Simulation summary

At the optB88-vdW//rev-vdW-DF2 level, Ta(CH3)3Cl2* ⟶ Ta(CH3)3Cl* + Cl* on a 7.9 nm⁻² Cl-precovered, Si-terminated TaSi2(10-12) surface (1.53 nm² cell) (remark: the same calculation in rev-vdW-DF2 missed its lab check on clean surfaces' barriers; the layer has a lower arrangement that the search missed; the surface itself rearranges; counts from the reactant's rearranged layer; the top may be too high, as its layer is in a higher form than the reactant's; may include a further rebuilding of the surface; no saddle was found on the path; it binds differently on the clean surface) shows an energy of the proposed path's top less that on the clean surface, both relative to the gas of 1.48 eV.
According to r2SCAN+rVV10//rev-vdW-DF2, the loss of one Br atom from adsorbed MoBr4 to the Mo(110) surface, leaving MoBr3* and Br*, at a boron precoverage of 23.2 atoms per nm² (1.12 nm² cell) (remark: the same calculation in rev-vdW-DF2 missed its lab check on clean surfaces' barriers; the clean surface's value is doubtful; no saddle was found on the path) has an energy of the proposed path's top less that on the clean surface, both relative to the gas of 5.54 eV.